Computed values

| compound | symmetry | method | remark | average Cd-site bond length (first coordination sphere) [angstrom] |
|---|---|---|---|---|
| SnCd6SeTe6 | Cm | GGA-PBE | doubtful: the result may have an error that comes from the set-up or the analysis | 3.016 |